DFT results

Calculations on boron in an interstitial position in Si (charge state -1, free-carrier scattering neglected, defect concentration 1 × 10²⁰ cm⁻³) with PBEsol (partly with r²SCAN force constants) + T-matrix and Boltzmann transport (remark: the same calculation in r2SCAN missed its lab check on dopants that give free carriers; rough, as its electronic state depends on the k-points; sensitive to a small gap between the defect's levels) yield a κ_lat(200 K) of 81.3 W/(m K), a κ_lat(400 K) of 45.8 W/(m K) and a κ_lat(600 K) of 32.8 W/(m K). With r²SCAN-D4//ωB97X-D3(BJ), we obtain for the gas-phase protolysis Ru(Me-amd)2(CO)2 + HI → Ru(Me-amd)I(CO)2 + HMe-amd (HMe-amd: N,N'-dimethylacetamidine, Me-amd: N,N'-dimethylacetamidinate) (remark: the same calculation in ωB97M-V missed its lab check on activation energies) a ΔH_TS (298 K, singlet, step 2 of 2, vs. separated reactants) of -47.0 kJ/mol. With HSE06 ΔSCF on r²SCAN+rVV10 geometries, we obtain for a C atom (in C4H10AlO; bonded to 3 H and Al) of the adsorbed product of the step O-H* + AlMe2(OiPr) → O-AlMe(OiPr)* + CH4 on hydroxylated monoclinic ZrO2(001), with 7.5 bridging OH per nm² (coverage 0.93 per nm²) (remark: not checked against measurements; the product may have lower forms) a C 1s XPS chemical shift vs. gas-phase DMAI (its C bonded to 3 H and Al) of -1.39 eV. Calculations on CHOH on CO-precovered Mo(321) (9.0 CO/nm²) (cell cross-section 1.11 nm^2) with RPBE//rev-vdW-DF2 (remark: the same calculation in rev-vdW-DF2 missed its lab check on clean surfaces; the layer rearranges into a higher form than its reference, and a lower one may exist; the layer has a lower arrangement that the search missed; the search may have missed a lower arrangement of the layer) yield a formation energy taking CH4(g), H2O(g) and H2(g) as reference states of 2.24 eV and a coverage-induced change in adsorption energy from the clean surface (positive if weaker) of 0.50 eV. Calculations on the splitting of CHCHCCHCHCHC* into CHCCHCHCHC* and CH* on the (010) face of NiSi terminated by nickel and silicon (b the shortest axis, c the longest) with optB88-vdW//rev-vdW-DF2 (remark: the same calculation in rev-vdW-DF2 missed its lab check; the surface itself rearranges; the barrier may be too low, as DFT didn't follow the whole path) yield a forward barrier E_a,fwd, referenced to the adsorbed reactant of 1.28 eV. Calculations on a pair made of substitutional carbon on the nitrogen site and hydrogen in an interstitial position in hexagonal BN (at the measured lattice, charge -1, spin 1/2, about C3v symmetry, nucleus: C with 1 H at 1.29 Å and 3 B at 1.51 Å, part of the defect, 1.29 Å from the atom with the most spin) with HSE06 hybrid DFT (remark: this charge is never the stable one) yield an isotropic ¹³C hyperfine coupling constant of 95.3 MHz, an axial component b of the carbon-13 hyperfine tensor (A∥ = a + 2b) of 3.77 MHz, a ∫(ρ↑ − ρ↓) dV over the atom's Voronoi cell of 0.075 electrons, a s contribution to the site's PAW-sphere spin magnetisation of 0.013 electrons and an integrated p spin density inside the atomic PAW sphere of 0.017 electrons. With DD-PBE0 on HSE06 geometries, we obtain for substitutional gold on the silicon site in zinc-blende Si0.5Ge0.5 (an ordered alloy, charge +1, spin 1, about C1 symmetry, nucleus: Au with 4 Ge at 2.49 to 2.53 Å, part of the defect and with the most spin) (remark: transition-metal guests' couplings missed their lab check; the ground state is unsure; the orbital term is left out, and may be large) a ¹⁹⁷Au isotropic hyperfine coupling constant of -23.6 MHz and a dipolar part T of the ¹⁹⁷Au hyperfine coupling (A∥ = a_iso + 2T) of -6.59 MHz. Calculations on the reaction Ru(C6H6)(chd)* → Ru(C6H6)* + chd* on Al-terminated RuAl(100) precovered with 6.2 CH3 per nm² (1.61 nm² cell, chd: 1,3-cyclohexadiene) with harmonic transition-state theory on r²SCAN+rVV10//rev-vdW-DF2 (remark: the same calculation in rev-vdW-DF2 missed its lab check on clean surfaces' barriers; the path may rise further; only an estimate, as no saddle converged; may be too fast, as any rise to the separated fragments isn't counted; further bonds break past the saddle) yield a log10 of the forward rate constant in s⁻¹ at 200 °C of -35.1, a log10 of the forward rate constant in s⁻¹ at 300 °C of -26.9, a log10 of the forward rate constant in s⁻¹ at 400 °C of -21.1 and a log10 of the reactive sticking coefficient at 300 °C, neglecting site blocking by the layer of -37.2. Calculations on the Ia-3 phase of In2O3 with thallium incorporated at 1.56% of its indium sites (4.8×10²⁰ dopants per cm³) (periodically repeated neutral dopants, site with 6 O neighbors and point symmetry 2, r2SCAN lattice constants of the pristine host, no SOC) with LAK on r²SCAN geometries (remark: not checked against measurements; another form is close in energy, and other methods may prefer it) yield a doping shift ΔE_v of the lowest-energy component of the split VB edge of -0.008 eV, a share of the valence-band-edge spectral weight in the lowest split level of 81 %, a doping-induced shift of the second-lowest sublevel of the split valence band edge of 0.053 eV and a VBM spectral weight (second split component from the bottom) of 18 %. With PW6B95-D3(BJ)//ωB97X-D3(BJ), we obtain for the gas-phase oxidative addition NbHCp2 + NH3 → NbH2(NH2)Cp2 (remark: the same calculation in ωB97M-V missed its lab check on activation energies) an activation enthalpy ΔH‡ at 298 K for the triplet pathway from isolated reactants of 188.1 kJ/mol. Calculations on the surface reaction Co(CH2CHCH2)(CO)3_ads → Co(CO)3_ads + CH2CHCH2_ads at the Co/Si-terminated (110) surface of CoSi2 with harmonic transition-state theory on optB88-vdW//rev-vdW-DF2 (remark: the same calculation in rev-vdW-DF2 missed its lab check on barriers; the path may rise further; only an estimate, as no saddle converged; further bonds break past the saddle) yield a log10 of the backward rate constant in site⁻¹ s⁻¹ at 300 °C and unit coverages of -8.0 and a log10 of the reaction probability per incident gas molecule at 300 °C of -0.4. Calculations on Al on Ti's site next to interstitial H in anatase TiO2 (I41/amd) (charge +1, spin 1/2, about Cs symmetry, nucleus: Al with 6 O at 1.84 to 1.98 Å, part of the defect, 1.92 Å from the atom with the most spin) with PBEsol on HSE06 geometries (remark: a lower, rearranged state exists; the isotropic part lacks core polarization) yield an isotropic ²⁷Al HFCC of -18.8 MHz and a ²⁷Al anisotropic hyperfine constant b (A∥ = a + 2b) of 0.84 MHz. With ωB97M-V/SMD//B3LYP-D4, we obtain for the intermediate in the aqueous cleavage of the In-N bond of InF2(H2O)-NHIn(OH)2(H2O) (a cluster model of InN) by HF2⁻ (3 further explicit waters, etchant at 1 mol/L, a path on which the metal first binds the new group; at this point: with the bond whole and a new group other than water on the metal) a bond order (Wiberg) of the In–N linkage to the departing fragment of 0.42, an intrinsic atomic orbital (IAO) charge on the In center of 1.59 e and an IAO charge q(N) of the leaving atom of -1.01 e. Calculations on a Ga atom (bonded to 4 O; to 5 O without the defect; 2.26 Å from the defect) at an O vacancy holding two H (charge +2; as one H on metal and a hydroxyl; the missing O was bonded to 3 Ga; nearest metals Ga at 1.6 Å, Ga at 2.6 Å, Ga at 3.0 Å, Ga at 3.3 Å and Ga at 3.3 Å) in amorphous Ga-Zn-O with Ga:Zn = 5:1 with r2SCAN meta-GGA (remark: not checked against measurements; a learned potential made the glass; without the cell's charged background, about 0.2 eV higher per unit of positive charge; with the core hole its sign may differ) yield a ΔE_B(Ga 1s, initial state) with respect to the pristine-film Ga average of 0.52 eV and a ΔE_B(Ga 1s, initial state) with respect to the same site in the defect-free cell of 0.48 eV. With rev-vdW-DF2, we obtain for the reaction SiH3Cl* → SiH3* + Cl* on Si-terminated Mo3Si(110) precovered with 5.9 I per nm² (1.35 nm² cell) (remark: this method missed its lab check on clean surfaces' barriers; it binds differently on the clean surface) a transition-state destabilization relative to the clean surface, both energies referenced to the gas (positive = less stable) of 2.43 eV. With DD-r²SCAN, we obtain for interstitial H next to interstitial O in monoclinic HfO2 (P21/c) (net spin 1 μB at charge -2 and 0 μB at charge -3, in a metastable form at charge -3) (remark: one charge is never the lowest (negative U); the pair isn't bound at some charges; the host also self-traps holes; such values missed their lab check) a photon energy of vertical emission on hole capture at charge -3, if radiative of 1.30 eV. With HSE06//r²SCAN+rVV10, we obtain for AlN(0001) with 0.75 ML F (relative to top-layer Al) and 2.0 HF nm⁻² adsorbed (1.00 nm^2 surface supercell) (remark: a rebuilt layer, which a real surface needn't reach; the polar slab has an unscreened field) an E_v of the slab's upper half relative to E_vac of -9.11 eV and a lowest unoccupied state in the upper half of the slab, referenced to the vacuum level of -3.32 eV. With PBEsol on HSE06 geometries, we obtain for K on Ga's site in wurtzite GaN (P63mc) (charge +1, spin 3/2, about Cs symmetry, nucleus: Ga with 4 N at 1.95 Å, 2.79 Å from the atom with the most spin) (remark: a state with opposed spins is lower; the ground state is unsure) a ⁶⁹Ga quadrupolar coupling constant C_Q of -1.03 MHz and a ∫(ρ↑ − ρ↓) dV over the atom's Voronoi cell of -0.002 electrons. Calculations on the reaction NH3(g) → NH2* + H* (dissociative adsorption; NH2 goes to the Ga atom and H to the As atom) at two bonded surface atoms (bare Ga and bare As) on clean GaAs (110) facet (periodic surface cell, 1.35 nm²) with transition-state theory on r²SCAN+rVV10 (remark: this method missed its lab check on barriers) yield a log10(rate/s⁻¹) per free site from the gas at 1 Torr, 400 °C of -3.1, a log10(rate/s⁻¹) per free site from the gas at 1 Torr, 550 °C of -2.0, a log10(rate/s⁻¹) per free site from the gas at 1 Torr, 700 °C of -1.2, a log10[k(400 °C)/s⁻¹], starting from the adsorbed state of -1.7, a log10[k(550 °C)/s⁻¹], starting from the adsorbed state of 1.0 and a log10[k(700 °C)/s⁻¹], starting from the adsorbed state of 2.9. Calculations on a C atom (bonded to H, O and 2 C) of intact adsorbed iPrOH on bixbyite In2O3 exposing an adsorbate-free (111) plane (adsorbate coverage of 0.56 per nm²) with r²SCAN ΔSCF on r²SCAN+rVV10 geometries yield an E_B(C 1s) (adsorbate-free surface E_vac = 0, calibrated to one experimental line) of 292.08 eV. Calculations on silver in an interstitial position in ordered AlSb0.125As0.875 (F-43m, No. 216) (atomically ordered alloy) with r2SCAN meta-GGA yield a shortest Ag–Al bond length, q = +1 of 2.63 angstrom. Calculations on Ir(C2H4)2(acac)* on Ir(111) with 5.0 pre-adsorbed C2H5* per nm² (1.61 nm² cell, acac: acetylacetonate) with optB88-vdW//rev-vdW-DF2 (remark: the same calculation in rev-vdW-DF2 missed its lab check on clean surfaces) yield a ΔE_ads (negative for stable adsorption) of -1.04 eV. With DFT-LDA, we obtain for AlN in the flat-layer P6_3/mmc-type hexagonal structure (planarity imposed), with Ca on 8.33% and Ti on 8.33% of cation sites (-2% biaxial strain relative to the wurtzite phase's (0001) plane, one Al40Ca4Ti4N48 SQS cell) (remark: not checked against measurements) a cell length a of 3.099 angstrom and a lattice parameter c of 4.516 angstrom. With B2GP-PLYP-D3(BJ)//ωB97X-D3(BJ), we obtain for the gas-phase dissociative ionization e⁻ + Si(NMe2)2(OH) → Si(NMe2)(OH) + NMe2⁺ (rearranged) + 2 e⁻ (remark: not checked against measurements) a 0 K thermochemical threshold energy of 7.62 eV.